Calculated properties

Task: estimate the PBEsol ΔSCF on r2SCAN+rVV10 geometries result for a surface Al atom (bonded to 5 O, and to N of the adsorbate; 1.9 Å below the adsorbate-free surface's top heavy atom) beside intact adsorbed benzotriazole on OH-terminated amorphous Al2O3 (7.2 OH nm⁻²) (at a coverage of 0.90/nm²) (remark: its lab check passed, but had no case like this; one small patch, and a learned potential made the glass; the surface is metastable, as it has a lower form; its calibration, in a metal, may not carry over).
Answer: Al 2p3/2 binding energy (referenced to the vacuum level of the adsorbate-free surface, calibrated to one measured line) 79.43 eV